Calculated properties

Crystal  Symmetry  System  Theory  Remark  Result
Zr₂Tb₂O₇  Fd3̄m  -  hybrid DFT (HSE06)  4f levels left out  calculated minimum vertical gap between the valence and conduction bands 4.48 eV; calculated electronic band gap Eg with SOC included 4.43 eV
Zn₈TcSi₇Sb₁₆  I4̄  -  DFT-PBEsol  -  compression modulus 57 GPa
(103)-oriented Sc₃P₂S surface  Immm  -  DFT-PBEsol  -  electron work function 3.56 eV
V₃RuIn₁₂O₂₈  Cm  -  DFT (r2SCAN)  -  ΔEf -1.90 eV per atom
KBaBiWO6  F-43m  -  r2SCAN+rVV10  -  total magnetic moment per atom 0.00 Bohr magnetons per atom
Bi₂OS₂  P4/nmm  K in an interstitial position  the study of a defect (r2SCAN+rVV10, against HSE06's band edges)  -  energy of formation of the defect with the Fermi energy at the gap centre, in the growth limit that favours it 3.18 eV; midgap interstitial formation energy E_form relative to the elemental phase 0.92 eV
(111)-oriented PdNiGe₂ surface  Pmc2₁  NM calculation  DFT (r2SCAN)  -  surface formation energy 1.26 J/m2
InCd₂LiSe₄  Cm  -  DFT (r2SCAN)  no self-trapped carrier was found  hole self-trapping energy 0.00 eV
(102)-oriented ordered BaHf₀.₅Ti₀.₅O₃ surface  P4mm  -  r2SCAN+rVV10  -  surface formation energy 1.53 J/m2
LiHg3  P63/mmc  (20-21) surface  DFT-PBEsol  -  surface formation energy 0.49 J/m2
Sc4Sb3  I-43d  -  r2SCAN+rVV10  -  calculated density 5.53 g/cm3; decomposition energy (negative if stable) 13 meV atom⁻¹; cohesion energy 4.64 eV per atom; density of states at the Fermi energy 0.38 per eV per atom
Na₂Cu(C₃H₂O₃N₃)₄·6H₂O  P1̄  -  r2SCAN+rVV10  the magnetic order is undecided  largest atomic magnetic moment 0.68 μ_B; saturation magnetization 0.02 T; energy by which FM order is favored over the best competing order 0.0 meV per magnetic atom
ordered Ga₀.₂Al₀.₈Sb  Imm2  -  hybrid DFT (HSE06)  -  volume 29.3 Å³/atom
(100)-oriented Cu₂SiTe₂Se surface  Imm2  -  r2SCAN+rVV10  -  surface formation energy 0.36 J/m2
ordered Sr₀.₈Ca₀.₂O  C2/m  -  DFT (r2SCAN)  -  G-modulus 62 GPa; elastic modulus 154 GPa
Pd₉Mn₂Nb  P4/mmm  -  DFT (r2SCAN)  -  elongation ratio of the Wulff shape 1; flatness of the Wulff polyhedron 1.1; area-weighted mean surface energy from the Wulff construction 1.725 J/m2; formation energy of a 5 nm nanoparticle -0.204 eV per atom; Wulff shape sphericity Ψ 0.95
V₃AgO₈  P2₁/m  -  DFT (r2SCAN)  -  ΔEf -2.23 eV per atom
(111)-oriented Ga₃Fe₅Ge₂ surface  Cmcm  -  DFT (r2SCAN)  -  surface formation energy 1.48 J/m2
Sr2TmNbO6  Imm2  -  r2SCAN+rVV10  4f levels left out  calculated bandgap 3.54 eV
V2C  Pbcn  interstitial S  DFT (r2SCAN)  with one C atom pushed out of its site  relaxation volume Ω_rel of an interstitial sulfur atom 13.5 Å³
Nb₃₆ZnSr₅O₉₆  C2  -  DFT (r2SCAN)  -  calculated density 5.02 g/cm3; decomposition energy (negative if stable) 26 meV atom⁻¹; cohesion energy 6.66 eV per atom
IrNiSr₂O₆  I4/m  -  DFT (r2SCAN)  -  ΔEf -1.93 eV per atom
CaFe2O4-type Y₂SrO₄  -  neutral Sr vacancy defect, Sr-rich chemical potentials  DFT (r2SCAN)  -  defect formation energy 8.36 eV
Yb₄Ba₃O₉  R3  -  DFT (r2SCAN)  the magnetic order is undecided  largest atomic magnetic moment 0.93 μ_B; saturation magnetization 0.18 T; energy by which FM order is favored over the best competing order 0.0 meV per magnetic atom